Li2AgCl3 [Immm, orthorhombic] by DFT (PBE) -> calculated widest gap near the Fermi level 2.597 eV, calculated gap between filled and empty levels 2.597 eV
KSn2Br5 [I4/mcm], neutral Sn vacancy, 32-atom cell by HSE06@PBE -> calculated widest gap near the Fermi level 1.749 eV, calculated gap between filled and empty levels 1.611 eV
BaSnHf2O6 [Pmm2], F substituting for O (4-fold site), 16.7% F by MS2 -> calculated widest gap near the Fermi level 1.767 eV, calculated gap between filled and empty levels 0.000 eV
Li2AgAl3O6 [C2/m, monoclinic] by revPBE -> calculated widest gap near the Fermi level 2.523 eV, calculated gap between filled and empty levels 2.523 eV